[r2SCAN + transition-state theory with a kT/h prefactor] an O dangling bond (backed by one Si) near the interface of SiO2 on Si(001), 3.8 Å into the amorphous SiO2 from interface 1, total charge 0, reaction: O-H + H′2 → O-H′ + HH′ (remark: one path at one site in one model; the same calculation in HSE06 missed its lab check): log10 of the zero-point-corrected reverse rate per second (at 125 °C) = -22.2, log10 of the zero-point-corrected reverse rate per second (at 400 °C) = -7.6
[DFT (r2SCAN)] monoclinic HfO2 (space group P21/c), N on O's site next to Si on Hf's site, charge -1, at a 4-fold site of O, C1 symmetry, local vibrational mode: the 2nd highest of 2 (remark: its lab check passed, but had no case like this; may lie within the host's longitudinal optical band): harmonic wavenumber = 841 cm-1, harmonic wavenumber (³⁰Si in place of ²⁸Si at the defect's Si) = 838 cm-1, harmonic wavenumber (¹⁵N in place of ¹⁴N at the defect's N) = 835 cm-1